Simulation summary

| Formula | Symmetry | Method | Result | experiment |
|---|---|---|---|---|
| ZrTa6B4C5 | P-6m2, #187 | r2SCAN meta-GGA | density 12.51 g/cm³; energy above competing phases 18 meV/atom; cohesive energy 8.02 eV/atom; states at Fermi level 0.20 per eV per atom | - |
| LaCrN2 | P4/nmm, #129 | DFT (PBE) | density 6.71 g/cm³; energy above competing phases 58 meV/atom; cohesive energy 5.61 eV/atom; states at Fermi level 0.49 per eV per atom | - |
| Cr4Be3 | P6/mmm, #191 | DFT (PBE) | density 5.62 g/cm³; cohesive energy 3.99 eV/atom; states at Fermi level 1.15 per eV per atom | - |
| ErNi2B2 | C2/c, #15 | DFT (PBE) | density 8.48 g/cm³; energy above competing phases -10 meV/atom; states at Fermi level 0.50 per eV per atom | - |
| Al(OH)F2·H2O | C2/m | r2SCAN+rVV10 | density 2.61 g/cm³; energy above competing phases 32 meV/atom; cohesive energy 4.52 eV/atom | - |
| RbReO4 | I41/a | r2SCAN meta-GGA | density 4.94 g/cm³; energy above competing phases -182 meV/atom; cohesive energy 5.27 eV/atom | density 4.99 g/cm³ (H0_4) |
| LiBa2NiO4 | I-4, #82 | r2SCAN+U | density 5.54 g/cm³; energy above competing phases 137 meV/atom | - |
| delafossite copper tantalum nitride | - | r2SCAN+rVV10 | density 9.21 g/cm³; energy above competing phases 145 meV/atom; cohesive energy 6.25 eV/atom | - |